* otherwise H-covered Si(001)-2×1, reaction Si4H10(g) → Si2H5* + Si2H5* (dissociative adsorption) at the two atoms of one dimer (bare Si and bare Si), 2.36 nm² cell: transition-state theory on HSE06-D3(BJ)//r²SCAN+rVV10 (remark: r2SCAN+rVV10 missed its lab check on barriers; a lower path may exist) log10 of the rate of crossing the barrier in s⁻¹ (from the gas at 1 Torr, per free site, 400 °C) 0.3, log10 of the rate of crossing the barrier in s⁻¹ (from the gas at 1 Torr, per free site, 600 °C) 0.4, log10 of the rate of crossing the barrier in s⁻¹ (from the gas at 1 Torr, per free site, 800 °C) 0.5, log10 of the rate of crossing the barrier in s⁻¹ (from the gas at 1 Torr, per free site, 1000 °C) 0.6, log10 of the rate constant of crossing the barrier in s⁻¹ (from the adsorbed state, 400 °C) 5.7, log10 of the rate constant of crossing the barrier in s⁻¹ (from the adsorbed state, 600 °C) 7.6
* amorphous SiO2 with 4.1 OH per nm², etch step (*O)3Si(OH) + HF(g) → (*O)2SiF(OH) + *OH (HF breaking the Si-O back bond), at a site where one Si atom starts bonded to O at 1.60, O at 1.63, O at 1.64, O at 1.64 Å, 1.45 nm² cell: transition-state theory on ωB97M-V//r²SCAN+rVV10 with a CCSD(T) cluster correction (remark: r2SCAN+rVV10 missed its lab check on barriers; a higher saddle may lie on the way; one patch of a glass that a learned potential made; one site of one small amorphous model; the surface is metastable, as it has a lower form) log10 of the rate of crossing the barrier in s⁻¹ (from the gas at 1 Torr, per free site, 25 °C) -12.9, log10 of the rate of crossing the barrier in s⁻¹ (from the gas at 1 Torr, per free site, 250 °C) -6.4, log10 of the rate of crossing the barrier in s⁻¹ (from the gas at 1 Torr, per free site, 600 °C) -2.9, log10 of the rate constant of crossing the barrier in s⁻¹ (from the adsorbed state, 25 °C) -11.8, log10 of the rate constant of crossing the barrier in s⁻¹ (from the adsorbed state, 250 °C) -1.5, log10 of the rate constant of crossing the barrier in s⁻¹ (from the adsorbed state, 600 °C) 4.0